formula, space group, system, experiment, functional, remark, result
CuIn4GaS8, F-43m, -, -, DFT (LDA), -, formation energy -0.70 eV/atom
HgZnSTe, R3m, at 8 GPa, -, Stillinger-Weber (force field), without LO-TO splitting, highest zone-center phonon frequency 433 cm-1
YGa5N6, P2/m, -, -, PET-OMAD-S (machine-learned potential), -, volume 10.3 Å³/atom
aluminum phosphide, P-6m2, -, "AlP (zincblende, F-43m): formation enthalpy = -164.4 kJ/mol, or -0.8519 eV/atom (298.15 K)", DFT-PBEsol, -, formation energy -0.17 eV/atom
NbAlN2, P-3m1, +1.2% biaxial strain in the (0001) plane, -, DFT-PBE, -, "density of states within about 0.2 eV of the Fermi level 0.279 states/eV per atom; energy relative to the unstrained cell 5.335 meV/atom; mean in-plane stress, positive in tension 7.018 GPa"
Al2NP, R3m, Pm order with 50% unlike pairs, -, r2SCAN+D3(BJ), -, energy relative to the R3m order 0.000 meV/atom
CoNiSi4, P4/mmm, -1.5% biaxial strain in the (001) plane, -, WC, -, density of states within about 0.2 eV of the Fermi level 0.186 states/eV per atom
NaLiNb2O6, R3, -, -, GW (G0W0@PBEsol), -, calculated band gap 4.83 eV
BaSi2, P-3m1, on the lattice of CaSi2, -, WC, -, density of states within about 0.2 eV of the Fermi level 0.343 states/eV per atom
Ba2SnTiO6, Fm-3m, -, -, DFT (LDA), -, volume 13.1 Å³/atom
RbHClF, Ima2, -, -, DFT-HSE06, -, calculated band gap 6.57 eV
Sb2STe2, Cm, -, -, revTPSS, doubtful: the gap is so narrow that the bands may be inverted, mean electron effective mass 0.19 m_e
Cr2In, I4/mmm, -, -, DFT-r2SCAN, -, formation energy 0.44 eV/atom
La2NiAlO6, P4/mmm, -, -, revPBE, -, calculated band gap 0.00 eV
ScBa2NbO6, P4/mmm, -, -, DFT-r2SCAN, -, calculated smallest direct gap 1.050 eV
GeZnO2, R-3m, -, -, DFT-r2SCAN, -, hole mass (harmonic mean over directions) 0.671 m_e
InGa2Bi3, P3m1, +2.25% biaxial strain in the (10-10) plane, -, DFT-PBE, -, calculated band gap 0.00 eV
W2MoSi6, C222, -2% biaxial strain in the (010) plane, -, DFT-PBEsol, -, lattice constant a 4.484 Å; lattice constant b 8.025 Å; lattice constant c 6.462 Å; density 9.029 g/cm³; mean distance to the nearest neighbour 2.510 Å; shortest distance from W to its first shell of neighbours 2.528 Å
LiLaTa2O7, I-4m2, -, -, DFT-r2SCAN, -, density 6.941 g/cm³; mean distance to the nearest neighbour 2.017 Å; lattice constant a 3.872 Å; lattice constant c 19.78 Å; mean distance from the Ta site to its 5 nearest neighbours 1.946 Å
B1 zinc oxide, -, -1.6% biaxial strain in the (001) plane, "unstrained ZnO (hexagonal): band gap = 3.2 eV (300 K, direct)", HSE06@PBE, -, calculated band gap 2.69 eV
PdNi3F8, R-3, -, -, DFT-r2SCAN, -, largest spin moment on one atom 1.760 μB
Li2LaCd, Fm-3m, -, -, MACE-MPA-0 (machine-learned potential), without LO-TO splitting, highest zone-center phonon frequency 242 cm-1
SnSiC2, P3m1, -, -, DFT-PBEsol, -, lattice constant a 3.323 Å; lattice constant c 16.41 Å; density 5.423 g/cm³; mean distance to the nearest neighbour 1.981 Å; shortest distance from Sn to its first shell of neighbours 2.093 Å; longest distance from Sn to its first shell of neighbours 2.199 Å
cubic cesium manganese fluoride, Pm-3m, on the lattice of CsCdF3, -, PBE+U, -, net magnetic moment 1.00 μB/atom